Calculated properties

When Sr2NdSbO6 [P21/c] is calculated with r²SCAN, the C11 is 213 GPa, the C12 is 116 GPa, the C13 is 80.2 GPa, the C22 is 224 GPa, the C23 is 74.8 GPa and the C33 is 249 GPa.